Simulation summary

| Compound | System | Method | Remark | Electronic reaction energy [eV] | Reaction free energy with each gas at 1 bar (200 °C) [eV] | Reaction free energy with each gas at 1 bar (300 °C) [eV] | Reaction free energy with each gas at 1 bar (400 °C) [eV] |
|---|---|---|---|---|---|---|---|
| reaction Ir(MeCp)(chd)(g) + 9/2 CH3OH(g) → Ir(s) + 6 C2H4(g) + 9/2 HCHO(g) | chd: 1,3-cyclohexadiene | RPBE//rev-vdW-DF2 | this method missed its lab check, putting depositions too far uphill | 4.40 | -0.31 | -1.14 | -1.96 |
| reaction Ru(Me-amd)2(CO)2(g) + 10/3 O3(g) → Ru(s) + 6 CO2(g) + 4 HCN(g) + 7 H2(g) | Me-amd: N,N'-dimethylacetamidinate | RPBE//rev-vdW-DF2 | this method missed its lab check, putting depositions too far uphill | -18.87 | -28.36 | -30.01 | -31.66 |
| reaction Cu(hfac)(cod)(g) + 21/4 N2O(g) → Cu(s) + cod(g) + 5/4 CF4(g) + 7/2 CO2(g) + 1/4 CO(g) + 21/4 N2(g) + HF(g) | cod: 1,5-cyclooctadiene, hfac: hexafluoroacetylacetonate | r²SCAN+rVV10//rev-vdW-DF2 | this method missed its lab check, putting depositions too far uphill | -13.67 | -18.36 | -19.25 | -20.14 |
| reaction MoH2Cp2(g) + 16 N2H4(g) → Mo(s) + 10 HCN(g) + 22 NH3(g) | - | optB88-vdW//rev-vdW-DF2 | this method missed its lab check, putting depositions too far uphill | -10.94 | -23.63 | -25.97 | -28.32 |
| reaction 3 MoH2Cp2(g) + 2 Si2Cl6(g) + 12 H2(g) → Mo3Si(s) + 3 SiCl4(g) + 15 C2H4(g) | - | rev-vdW-DF2 | this method missed its lab check, putting depositions too far uphill | -1.47 | -2.60 | -3.22 | -3.78 |
| reaction Ni(iPr-amd)2(g) + 3/4 [AlH(CH3)2]2(g) → NiAl(s) + 1/2 Al(CH3)3(g) + 2 CH3CH(CH3)NC(CH3)NC(CH3)CH3(g) + H2(g) + 3/2 CH4(g) | iPr-amd: N,N'-diisopropylacetamidinate | r²SCAN+rVV10//rev-vdW-DF2 | this method missed its lab check, putting depositions too far uphill | -0.82 | -3.44 | -3.93 | -4.41 |
| reaction Rh(C2H4)2(acac)(g) + 47/6 O3(g) → Rh(s) + 9 CO2(g) + 15/2 H2O(g) | acac: acetylacetonate | RPBE//rev-vdW-DF2 | this method missed its lab check, putting depositions too far uphill | -60.17 | -64.92 | -65.96 | -66.99 |
| balanced reaction WF6(g) + 6 Zn(C2H5)2(g) ⟶ W(s) + 3 H2(g) + 6 C2H4(g) + 6 Zn(C2H5)F(g) | - | RPBE//rev-vdW-DF2 | this method missed its lab check, putting depositions too far uphill | 4.37 | -1.85 | -2.96 | -4.07 |
| reaction Sc(Me-amd)Cp2(g) + SiH3Cl(g) → ScSi(s) + 5/2 CpH(g) + 3/2 HCN(g) + 9/4 H2(g) + 1/4 N2(g) + HCl(g) | Me-amd: N,N'-dimethylacetamidinate | optB88-vdW//rev-vdW-DF2 | this method missed its lab check, putting depositions too far uphill | 6.76 | 2.59 | 1.84 | 1.10 |